Computed values

[r2SCAN] Ga₂Ir₃Ti in P4/mmm: mean Bader effective charge Q_B of Ti = 1.58 e, mean Bader effective charge Q_B of Ir = -1.10 e, mean Bader effective charge Q_B of Ga = 0.85 e
[r2SCAN] AgPdNi₂Sc₄ in R3̄m: mean Bader effective charge Q_B of Sc = 1.53 e, mean Bader effective charge Q_B of Ni = -1.44 e, mean Bader effective charge Q_B of Pd = -1.81 e, mean Bader effective charge Q_B of Ag = -1.45 e
[r2SCAN] Zn₃Sc₂Y₃ in Immm: mean Bader effective charge Q_B of Y = 1.40 e, mean Bader effective charge Q_B of Zn = -1.72 e
[r2SCAN+U] Ni₂Ag₂SbO₆ in C2/m: mean Bader effective charge Q_B of Ag = 0.64 e, mean Bader effective charge Q_B of Ni = 1.37 e, mean Bader effective charge Q_B of Sb = 2.99 e, mean Bader effective charge Q_B of O = -1.17 e
[r2SCAN] In₆MgCa₂ in P6/mmm: mean Bader effective charge Q_B of Ca = 1.30 e, mean Bader effective charge Q_B of Mg = 1.34 e, mean Bader effective charge Q_B of In = -0.66 e
[r2SCAN+U] MoInBa₂O₆ in I4/mmm: mean Bader effective charge Q_B of Ba = 1.59 e, mean Bader effective charge Q_B of In = 1.99 e, mean Bader effective charge Q_B of Mo = 2.64 e, mean Bader effective charge Q_B of O = -1.30 e
[r2SCAN+U] NiBa₃Ge₂O₈ in P3̄m1: mean Bader effective charge Q_B of Ba = 1.60 e, mean Bader effective charge Q_B of Ni = 1.40 e, mean Bader effective charge Q_B of Ge = 2.38 e, mean Bader effective charge Q_B of O = -1.37 e
[r2SCAN+rVV10] CdTl₄I₆ in P4/mnc: mean Bader effective charge Q_B of Tl = 0.60 e, mean Bader effective charge Q_B of Cd = 0.87 e, mean Bader effective charge Q_B of I = -0.55 e
[r2SCAN] Li4Yb3Ge2N6 in C2/m: mean Bader effective charge Q_B of Li = 0.86 e, mean Bader effective charge Q_B of Yb = 1.47 e, mean Bader effective charge Q_B of Ge = 1.79 e, mean Bader effective charge Q_B of N = -1.90 e
[r2SCAN] Sn₂RhNiSr in P4/nmm: mean Bader effective charge Q_B of Sr = 1.39 e, mean Bader effective charge Q_B of Ni = -0.65 e, mean Bader effective charge Q_B of Rh = -0.78 e, mean Bader effective charge Q_B of Sn = 0.02 e
[r2SCAN] Co2VSi in P4/mmm: mean Bader effective charge Q_B of Co = -0.77 e, mean Bader effective charge Q_B of V = 0.89 e, mean Bader effective charge Q_B of Si = 0.65 e
[r2SCAN] BiAu₉Sr₂ in R3̄m: mean Bader effective charge Q_B of Sr = 1.43 e, mean Bader effective charge Q_B of Au = -0.35 e, mean Bader effective charge Q_B of Bi = 0.31 e
[r2SCAN+U] CaMnTi2O6 in P42mc: mean Bader effective charge Q_B of Ca = 1.60 e, mean Bader effective charge Q_B of Mn = 1.55 e, mean Bader effective charge Q_B of Ti = 2.37 e, mean Bader effective charge Q_B of O = -1.32 e
[r2SCAN] Mn₂YSi in R3m: mean Bader effective charge Q_B of Y = 1.64 e, mean Bader effective charge Q_B of Mn = -0.16 e, mean Bader effective charge Q_B of Si = -1.31 e
[r2SCAN+rVV10] C₁₂H₈O₄ in P1̄: mean Bader effective charge Q_B of C = 0.26 e, mean Bader effective charge Q_B of H = 0.23 e, mean Bader effective charge Q_B of O = -1.24 e
[r2SCAN] Ag₂RhMg₆ in P3̄m1: mean Bader effective charge Q_B of Mg = 1.35 e, mean Bader effective charge Q_B of Rh = -2.38 e, mean Bader effective charge Q_B of Ag = -2.87 e
[r2SCAN] Ba2MgAl3Sn4 in P-4m2: mean Bader effective charge Q_B of Ba = 1.26 e, mean Bader effective charge Q_B of Mg = 1.41 e, mean Bader effective charge Q_B of Al = 0.72 e, mean Bader effective charge Q_B of Sn = -1.52 e
[r2SCAN] AgAl6 in R-3: mean Bader effective charge Q_B of Ag = -1.06 e, mean Bader effective charge Q_B of Al = 0.18 e
[r2SCAN] CsCeO(AsO4) in C2/c: mean Bader effective charge Q_B of Cs = 0.87 e, mean Bader effective charge Q_B of Ce = 2.45 e, mean Bader effective charge Q_B of As = 2.82 e, mean Bader effective charge Q_B of O = -1.23 e
[r2SCAN+rVV10] Zr₃Pb₂S₈ in C2/m: mean Bader effective charge Q_B of Pb = 1.19 e, mean Bader effective charge Q_B of Zr = 2.20 e, mean Bader effective charge Q_B of S = -1.12 e
[r2SCAN] Cu₄Ni₂Ca in I4/mmm: mean Bader effective charge Q_B of Ca = 1.33 e, mean Bader effective charge Q_B of Ni = -0.21 e, mean Bader effective charge Q_B of Cu = -0.23 e
[r2SCAN+rVV10] Zr₆Ba₂BCl₁₇ in I4/m: mean Bader effective charge Q_B of Ba = 1.65 e, mean Bader effective charge Q_B of Zr = 1.90 e, mean Bader effective charge Q_B of B = -2.36 e, mean Bader effective charge Q_B of Cl = -0.72 e
[r2SCAN] Cs₂SF₆ in P3̄m1: mean Bader effective charge Q_B of Cs = 0.94 e, mean Bader effective charge Q_B of S = 2.02 e, mean Bader effective charge Q_B of F = -0.65 e
[r2SCAN] Rb₃ScB₂O₆ in P3̄m1: mean Bader effective charge Q_B of Rb = 0.84 e, mean Bader effective charge Q_B of Sc = 2.17 e, mean Bader effective charge Q_B of B = 2.39 e, mean Bader effective charge Q_B of O = -1.58 e